1. AlMe2Cl adsorbed on bare Ge(111), with adatoms and rest atoms (2×2), intact molecule, surface coverage 0.60 nm^-2: r2SCAN+rVV10 minimum Al-Ge distance between adsorbate Al and surface Ge 2.60 Å, largest change in Al-Cl bond length on adsorption 0.099 Å, largest change in Al-C bond length on adsorption 0.027 Å